| Formula | Space group | Case | Theory | Remark | Isotropic ⁶⁹Ga hyperfine coupling a [MHz] | Axial ⁶⁹Ga hyperfine coupling b (A∥ = a + 2b) [MHz] |
|---|---|---|---|---|---|---|
| wurtzite GaN | - | Sb(N), charge +1, spin 1/2, about C1 symmetry, nucleus: Ga with 3 N at 1.89 to 1.91 Å and 1 Sb at 2.48 Å, 2.48 Å from the atom with the most spin | r2SCAN on HSE06 geometries | the isotropic part lacks core polarization; in a test radical the isotropic part was over 25% off the all-electron value | -71.1 | 40.8 |
| InGaZnO4 | No. 10 | (F(i) + H(i)) complex, Ga and Zn ordered in rows, charge +1, spin 1/2, about C1 symmetry, nucleus: Ga with 5 O at 1.88 to 2.07 Å, 1.91 Å from the atom with the most spin | r2SCAN on HSE06 geometries | a lower, rearranged state exists; the isotropic part lacks core polarization; in a test radical the isotropic part was over 25% off the all-electron value | -85.2 | -2.10 |
| monoclinic Ga2O3 | - | N(i), charge 0, spin 1/2, about C1 symmetry, nucleus: Ga with 1 N at 1.94 Å and 5 O at 1.95 to 2.15 Å, 1.94 Å from the atom with the most spin | PBEsol on HSE06 geometries | the isotropic part lacks core polarization | -105 | 1.96 |